* tetragonal CaCoNiAs2 in I-4m2: r2SCAN meta-GGA magnetisation 0.25 T, spin polarisation at Fermi level 0.0 %
* tetragonal WFe2Ni in I-4m2: r2SCAN meta-GGA magnetisation 0.80 T, spin polarisation at Fermi level -35 %
* tetragonal Tl4Cu3F10 in I4/mmm: r2SCAN meta-GGA magnetisation 0.14 T, spin polarisation at Fermi level -100 %
* rhombohedral Na4ZnCr3O8 in R-3m: r2SCAN+U magnetisation 0.57 T, spin polarisation at Fermi level 100 %